- CsCdCmSe3 (Cmcm): r²SCAN+rVV10 ΔEf -1.6 eV per atom
- Ba2InMg (Cmcm): r2SCAN ΔEf -0.4 eV per atom
- Al3BrGe3Li4O12 sodalite: r2SCAN ΔEf -2.4 eV per atom
- Ir4MgNb3 (P4/mmm): r2SCAN ΔEf -0.6 eV per atom
- C18H16N2O6 (P-1): r²SCAN+rVV10 ΔEf -0.3 eV per atom
- Sc4InAl3 (Pmma): r2SCAN ΔEf -0.5 eV per atom
- Ag3GaLa2 (Imm2): r2SCAN ΔEf -0.3 eV per atom
- Pd9Sb2Zn (P4/mmm): r2SCAN ΔEf -0.4 eV per atom
- Au2MgSrZn2 (P-3m1): r2SCAN ΔEf -0.6 eV per atom
- CoIn3Na3O8 (R-3m): r²SCAN+U ΔEf -1.7 eV per atom
- CrMn4V3 (P4/mmm): r2SCAN ΔEf -0.2 eV per atom
- AuCl6CuRb (P1): r²SCAN+rVV10 ΔEf -1.0 eV per atom